According to ωB97X-D3(BJ), gaseous RuCl(CO)4 (name: tetracarbonylchlororuthenium) has a Hirshfeld charge on the Ru atom of 0.27 e, a Hirshfeld charge on the Cl atom of -0.33 e, a least positive Hirshfeld charge on one carbonyl ligand of -0.04 e, a most positive Hirshfeld charge on one carbonyl ligand of 0.04 e, a Hirshfeld spin population on the Ru atom of 0.62 and a Hirshfeld spin population on the Cl atom of 0.08.
At the B2GP-PLYP-D3(BJ)//ωB97X-D3(BJ) level, the gas-phase dissociation SiH(NHtBu) → SiH + NHtBu (remark: not checked against measurements) shows a bond dissociation energy at 0 K of 4.32 eV.
According to DD-RSH-CAM, phosphorus incorporated on the zirconium sublattice (P_Zr) in polar orthorhombic zirconium oxide (remark: this method missed its lab check) has a highest stable charge of 1 e and a lowest stable charge of -1 e.
At the harmonic transition-state theory on RPBE//rev-vdW-DF2 level, the reaction CCHC* → CHC* + C* on Ru(0001) precovered with 3.9 CN per nm² (1.02 nm² cell) shows a log10 of the backward rate constant in s⁻¹ (300 °C, per site at unit coverages) of 6.0.
At the r²SCAN on r²SCAN+rVV10 geometries level, one H2 molecule in amorphous InGaZnO4 (at one cell's bottleneck, in a ring of 3 Ga, 1 In and 4 O atoms, centred 1.88 Å from the nearest atom of the undisturbed glass, closest contact H to O 1.95 Å) (remark: not checked against measurements; a learned potential made the glass; for the intact gas, which may also react with the glass) shows a barrier to permeation (highest point of the easiest path through the glass, relative to the free gas) of 1.78 eV and a barrier to diffusion (highest point of the easiest path through the glass, relative to the lowest site) of 1.75 eV.
At the optB88-vdW//PBE0-D3(BJ) level, the gas-phase reaction Al(CH2CHCH2)I2 → AlI2 + CH2CHCH2 (remark: not checked against measurements) shows a reaction enthalpy at 298 K of 232.6 kJ/mol.
At the ωB97M-V//r²SCAN+rVV10 level, the reaction O-HfCl3* + HCOOH → O-HfCl2(O2CH)* + HCl (co-reactant's ligand exchange; following O-H* + HfCl4 → O-HfCl3* + HCl; the grafted Hf is bonded to one O and one OH of the surface) on α-cristobalite SiO2(101) with 4.9 Q3 silanols (single Si-OH) per nm² (slab model with a 1.63 nm² lateral cell) (remark: not checked against measurements) shows an adsorption energy before reaction (negative if bound) of -1.09 eV, a reaction energy (from the separated reactants to the separated products) of 0.06 eV, a reaction energy (from the separated reactants to the separated products, at the best site found) of -0.20 eV, a reaction energy (from the separated reactants to the adsorbed products, before desorption) of -0.07 eV and a desorption energy of the gaseous product of 0.13 eV.
According to a collision-limit estimate on r²SCAN-D4//PBE0-D3(BJ), the gas-phase reaction NbBr4 → NbBr3 + Br (remark: not checked against measurements) has a log10 of an upper bound on the high-pressure rate constant in s⁻¹ (200 °C) of -21.4, a log10 of an upper bound on the high-pressure rate constant in s⁻¹ (300 °C) of -14.6 and a log10 of an upper bound on the high-pressure rate constant in s⁻¹ (400 °C) of -9.9.
At the r²SCAN+rVV10 level, initially bare Ag(100), after adsorbing 0.8 Cl per nm² (1.33 nm² cell) (remark: from a provisional projection) shows a mean ICOHP of the intact back bonds to Ag before the modification (surface Ag bonded to 1 Cl of the added atoms) of -0.65 eV and a mean ICOHP of the intact back bonds to Ag after the modification (surface Ag bonded to 1 Cl of the added atoms) of -0.61 eV.
At the r²SCAN+rVV10//rev-vdW-DF2 level, Mo/N-terminated β-Mo2N(001) with an adsorbed layer of CO (slab area 1.08 × 10⁻¹⁴ cm² per cell) (remark: not checked against measurements; the surface itself rearranges; at best metastable in rev-vdW-DF2) shows a mean adsorption energy per adsorbate (negative if bound) (14.8 per nm²) of -1.23 eV.
According to RPBE//rev-vdW-DF2, SiH2Br2* dissociation into SiHBr2* and H* on the Si-terminated C49-TiSi2(021) surface (a < c < b) (remark: not checked against measurements) has a reaction energy (each species adsorbed separately) of -0.64 eV.
At the LDA level, Li/B co-substituted wurtzite ZnO with cation-site fractions of 16.7% Li and 16.7% B (zero external stress, random alloy modelled by one Zn32Li8B8O48 SQS) (remark: not checked against measurements) shows an electromechanical coupling kt² of 9.0 %.